First-principles data

GeCl4 adsorbed on bare cubic TaN(100), distorted, coverage 0.65 per nm², intact | rev-vdW-DF2 (remark: partly dissociated, with a bond stretched by over 18%; the thin slab distorts; the surface is metastable, as it has a lower form; at best metastable, as a reacted form is lower in r2SCAN+rVV10) | length of the shortest adsorbate-to-surface Cl-Ta bond 2.48 angstrom
amorphous Ga₂O₃, Ga atom (with a share of the trapped electrons; neighbours O at 1.85, 1.93, 2.04 and 2.12 Å; nearest metal Ga at 2.48 Å; 2.69 Å from the defect) at interstitial H (charge -1; as a hydroxyl; nearest metals Ga at 2.4 Å, Ga at 2.7 Å, Ga at 3.6 Å, Ga at 3.7 Å and Ga at 3.7 Å) | r²SCAN (remark: such values missed their lab check; a learned potential made the glass; metals trap two of the electrons, and in HSE06 such forms are almost never as stable as charge +1) | ⁷¹Ga quadrupolar coupling constant C_Q -15.9 MHz | EFG tensor asymmetry 0.86
gaseous WHF3, name: trifluorohydridotungsten | B2GP-PLYP-D3(BJ)//ωB97X-D3(BJ) (remark: the singlet is spin-contaminated, so the true gap is probably about twice this) | electronic energy difference (singlet minus triplet) 0.39 eV
bare Ru(0001) surface, N atom (bonded to 2 C and Hf) of intact adsorbed Hf(NEtMe)4, at a coverage of 0.63/nm² | PBEsol ΔSCF on r²SCAN+rVV10 geometries (remark: not checked against measurements; the hole is probably overscreened in this small cell; a charge-transfer final state, so the main line may lie higher) | core-level N 1s binding-energy shift (relative to N bonded to 2 C and Hf in gaseous Hf(NEtMe)4, after adding the adsorbate-free surface's work function) 0.24 eV
m-HfO₂, nickel atom occupying a hafnium lattice site (NiHf), charge +2, spin 1, about C1 symmetry, nucleus: Hf with 7 O at 2.01 to 2.28 Å, 4.04 Å from the atom with the most spin | r²SCAN on HSE06 geometries (remark: hardly checked against measurements for such a metal; a lower, rearranged state exists; the isotropic part lacks core polarization) | A_iso(¹⁷⁷Hf) -9.74 MHz | dipolar ¹⁷⁷Hf hyperfine coupling constant T (A∥ = a_iso + 2T) 0.24 MHz
amorphous In-Ga-Zn-O (In:Ga:Zn = 1:3:2), In atom (bonded to 6 O; 2.32 Å from the defect) at an O vacancy (charge +2; the missing O was bonded to 1 In and 3 Ga; nearest metals Ga at 2.2 Å, In at 2.3 Å, Ga at 2.5 Å, Ga at 2.6 Å and Ga at 3.0 Å) | LAK on r²SCAN geometries (remark: such values missed their lab check, which had only other elements; a learned potential made the glass) | C_Q (e²qQ/h) of ¹¹⁵In -78 MHz
bare Cu(111) surface, C atom (bonded to 3 F and C) of intact adsorbed CF3COOH, at a coverage of 1.14/nm² | r²SCAN ΔSCF on r²SCAN+rVV10 geometries (remark: not checked against measurements; a charge-transfer final state, so the main line may lie higher) | C 1s CLS (reference: C bonded to 3 F and C in CF₃COOH gas, adsorbate-free surface WF added) -1.80 eV | ΔBE_final-state(C 1s) relative to C bonded to 3 F and C in CF₃COOH(g) after adding Φ of the adsorbate-free surface -2.18 eV
BH₂I adsorbed on the Mo(321) surface | detailed balance with unit sticking on RPBE//rev-vdW-DF2 (remark: the same calculation in rev-vdW-DF2 missed its lab check on binding energies) | common logarithm of the desorption rate coefficient k_des in s⁻¹ at 200 °C -7.8 | common logarithm of the desorption rate coefficient k_des in s⁻¹ at 300 °C -3.6 | common logarithm of the desorption rate coefficient k_des in s⁻¹ at 400 °C -0.6
bare TiO₂ anatase (101) surface, surface O atom (bonded to 2 Ti, and to Mo of the adsorbate; 0.2 Å above the adsorbate-free surface's top heavy atom) beside the adsorbed product of the step MoO2Cl2 → MoO2Cl* + Cl*, at a coverage of 0.86/nm² | r²SCAN on r²SCAN+rVV10 geometries (remark: the product may have lower forms) | ground-state Bader charge of O -1.09 e | Bader charge on core-ionised O, counting the hole's positive charge -0.71 e
cleavage of the Ge–Si bond by aqueous HF₂⁻ in the GeH₃-SiH₃ cluster model of SiGe, 1 M etchant, +3 explicit H2O, direct reaction, no adduct formed | ωB97M-V/SMD//B3LYP-D4 (remark: this method missed its lab check; ωB97M-V's barriers for Ge and SiGe are far above those from measured etch rates) | gas-phase electronic contribution to ΔG‡ at 25 °C 72.3 kJ mol⁻¹ | continuum solvation term of the activation Gibbs energy ΔG‡ at 25 °C 46.3 kJ mol⁻¹ | ZPE contribution to ΔG‡ at 25 °C -0.7 kJ mol⁻¹ | thermal enthalpy part of the Gibbs energy barrier at 25 °C 3.7 kJ mol⁻¹ | entropic contribution (−TΔS‡) to the Gibbs free energy of activation at 25 °C 40.3 kJ mol⁻¹
surface reaction COOH_ads → CO_ads + OH_ads at the Co/Si-terminated (110) surface of CoSi₂ | harmonic transition-state theory on RPBE//rev-vdW-DF2 (remark: the saddle is mainly another motion than the bond's breaking) | log₁₀ of the forward rate constant kf (s⁻¹) at 200 °C 6.1 | log₁₀ of the forward rate constant kf (s⁻¹) at 300 °C 7.5 | log₁₀ of the forward rate constant kf (s⁻¹) at 400 °C 8.4 | common logarithm of the rate constant of the back reaction in s⁻¹ per site, at 300 °C and unit coverages -4.6
single Hf atom on freestanding pristine monolayer 1T-SnS₂ | rev-vdW-DF2 on r²SCAN+rVV10 geometries (remark: the same calculation in r2SCAN+rVV10 missed its lab check; may not be converged) | Eb at the lowest-energy site, relative to the free atom (positive = bound) 9.23 eV | ΔETS for atom permeation, referenced to the gas-phase atom -5.55 eV
O₂ on fluorinated bixbyite Y₂O₃(111) (3.1 bridging F/nm²), adsorbed as the whole molecule, 0.52 per square nanometre | rev-vdW-DF2//r²SCAN+rVV10 (remark: not checked against measurements) | ΔE_ads (negative means binding) -0.22 eV
(101)-oriented α-cristobalite SiO₂ with 4.9 × 10¹⁴ single ≡Si-OH groups per cm², ordered monolayer of the silanetriol C6H3F5O3Si (O-H* + R-Si(OH)3 → O-Si(OH)2R* + H2O, R = pentafluorophenyl), Γ = 2.45 molecules nm⁻², 1/cell | rev-vdW-DF2 (remark: this kind of calculation missed its lab check; the silanes aren't cross-linked) | height of the monolayer's topmost atom above that of the uncoated surface, excluding hydrogen atoms 5.2 angstrom
ClF₃ on 1 ML OH-capped 4H-SiC(0001) (one OH atop each top Si), adsorbed as the whole molecule, 1.02 per square nanometre | r²SCAN+rVV10 (remark: an idealized termination) | smallest H-acceptor separation among surface-donated O-H···F hydrogen bonds 1.85 angstrom | largest Cl-F bond length change upon adsorption 0.049 angstrom
single H trapped at an O vacancy in amorphous In–Zn–O with an In:Zn cation ratio of 1:1 | HSE06 (relaxed in HSE06) (remark: a learned potential made the glass; not checked against measurements; only 9 of 21 sites gave a value; in r2SCAN it would probably ionise first at some sites) | standard deviation over sites of the lowest single-hop migration barrier for H moving between metal atoms, charge state +1 0.50 eV
freestanding ZrO₂ membrane with (001) faces and 8 cation layers, derived from the monoclinic P21/c polymorph, clean surface | r²SCAN+rVV10 (remark: not checked against measurements) | cation layer 1 effective coordination number (layers numbered from the surface, mean of top and bottom) 4.9 | cation layer 2 effective coordination number (layers numbered from the surface, mean of top and bottom) 6.3 | cation layer 3 effective coordination number (layers numbered from the surface, mean of top and bottom) 6.6 | cation layer 4 effective coordination number (layers numbered from the surface, mean of top and bottom) 6.6
gaseous Ru(chd)(CO)3⁺, doublet, cation of: tricarbonyl(1,3-cyclohexadiene)ruthenium | ωB97X-D3(BJ) | shortest central atom–ligand distance d(Ru–C) 1.938 angstrom | longest Ru(center)–C(ligand) distance 2.314 angstrom | smallest carbon–ruthenium–carbon angle 93 deg | ∠(C–Ru–C)_max 95 deg | smallest C-Ru-chd angle 107 degrees | largest C-Ru-chd angle 129 degrees
freestanding GaN thin film with (112̄0) orientation and 5 cation layers derived from the wurtzite structure (P63mc), clean surface | LDA on r²SCAN+rVV10 geometries (remark: not checked against measurements) | surface energy σ (mean of both faces) 2.05 J m-2 | total energy minus that of bulk wurtzite (B4, P63mc) 732.9 meV per cation | absolute value of the vacuum-level discontinuity across the film 0.00 eV
gas-phase reaction SeClI → SeCl + I | a collision-limit estimate on ωB97M-V//PBE0-D3(BJ) (remark: not checked against measurements; spin-orbit coupling is treated only roughly) | maximum possible log10 k∞ at 200 °C, k∞ in s⁻¹ -0.3 | maximum possible log10 k∞ at 300 °C, k∞ in s⁻¹ 2.4 | maximum possible log10 k∞ at 400 °C, k∞ in s⁻¹ 4.3
reaction Rh(cod)(Cp)* → Rh(cod)* + (Cp)* on Rh(111) precovered with 5.1 H per nm², 1.57 nm² cell, cod: 1,5-cyclooctadiene | RPBE//rev-vdW-DF2 (remark: the path may rise further; any barrier to entering the layer is left out; only an estimate, as no saddle converged) | ETS relative to the gas-phase reactant 1.20 eV
product complex of the gas-phase reaction Hf(CH3O)(MeCp)2(CH3) + Si(OH)(NH2)3 → Hf(OSi(NH2)3)(CH3O)(MeCp)(CH3) + MeCpH, singlet; second reactant: a molecular model of a silanol on nitride; surface modeled: silicon nitride; MeCpH: 1-methylcyclopentadiene | ωB97X-D3(BJ) | Hf–C separation for the bond that undergoes scission in the reaction 3.96 angstrom | Mayer bond order of the reaction's scissile Hf–C bond 0.02 | H–O separation for the bond that undergoes scission in the reaction 2.56 angstrom | Mayer bond order of the reaction's scissile H–O bond 0.00 | Hf–O distance (bond formed in the reaction) 1.96 angstrom | Hf-O MBO (bond formed on reaction) 0.96
amorphous In-Ga-Zn oxide (In:Ga:Zn = 2:1:3), In atom (bonded to 6 O; to 5 O without the defect; 2.33 Å from the defect) at an O vacancy (charge +2; the missing O was bonded to 2 In, 1 Ga and 1 Zn; nearest metals In at 2.2 Å, Ga at 2.3 Å, In at 2.3 Å, Zn at 2.9 Å and Zn at 3.4 Å) | r²SCAN (remark: such values missed their lab check, which had only other elements; a learned potential made the glass; includes a lasting rearrangement of the glass) | C_Q (e²qQ/h) of ¹¹⁵In 192 MHz | EFG tensor asymmetry 0.52
PdSi (Pnma), N substituting for Pd in an off-center position | LAK + defect scattering theory (remark: not checked against measurements) | Δρ0,avg/c in the dilute limit 29.1 μΩ cm per at.%
polar Pca2₁ phase of ZrO₂ with 12.5 cat.% Dy and compensating vacancies on 3.12% of O sites, σ = 0, single SQS configuration, Zr₂₈Dy₄O₆₂ | HSE06 (remark: not checked against measurements; a more distorted form of the stress-free polar phase is lower; 4f levels left out) | computed E_gap (counting any defect levels) 5.07 eV
polar orthorhombic (Pca21) ZrO2 with Ti on 25% of the cation sites, stress-free, one quasi-random Zr24Ti8O64 cell, uniform polarization reversal with the polar and spacer layers swapping roles | r²SCAN (remark: the same calculation in r2SCAN+rVV10 missed its lab check; real films switch at far lower fields) | intrinsic coercive field for forward switching, from the steepest slope of the energy path 1.4 MV/cm | intrinsic coercive field for backward switching, from the steepest slope of the energy path 5.8 MV/cm
alpha-SnO (P4/nmm), magnesium atom occupying a tin lattice site (MgSn) | HSE06 (remark: this method missed its lab check) | stable dopant charge state q (the only one) 0.00 e
otherwise clean Si(001)-2×1, with one Sn atom as the first atom's partner in its dimer, reaction Cl* + H* → HCl(g) (recombinative desorption) at neighbouring atoms of two dimers in one row (Si-Cl and Si-H), 2.36 nm² cell | RPBE//r²SCAN+rVV10 (remark: not checked against measurements) | reaction energy including product desorption 2.12 eV
CuAu-I ordered InGaAs2 (P-4m2), Si on In's site, In and Ga in alternate (001) planes (the real alloy is mostly random), charge +1, atom: As with 1 Si at 2.41 Å, 2 Ga at 2.55 Å and 1 In at 2.67 Å, 2.4 Å from the defect | r²SCAN | ground-state Bader charge of As -0.74 e | change in As Bader charge relative to the perfect crystal -0.05 e
gas-phase reaction Zn(SMe)2 → Zn(SMe) + SMe | PBE0-D3(BJ) (remark: not checked against measurements) | BDE at 298 K 309.0 kJ mol⁻¹ | reaction entropy ΔSr (298 K, 1 bar) 163 J/(mol K)
an isolated pair of neutral Ca and Y atoms, lowest electronic state found, relative to the separate atoms | scalar-relativistic LDA (remark: not checked against measurements) | interaction energy ΔE_int at 2 Å 2.334 eV | interaction energy ΔE_int at 2.2 Å 0.859 eV | interaction energy ΔE_int at 2.4 Å 0.107 eV | interaction energy ΔE_int at 2.6 Å -0.353 eV | interaction energy ΔE_int at 2.8 Å -0.636 eV
the reaction CH2NH2* → CHNH2* + H* on Si-terminated ZrSi2(021) (axes c < a < b) | rev-vdW-DF2 (remark: this method missed its lab check) | intrinsic activation energy of the surface step, from the adsorbed reactant 1.21 eV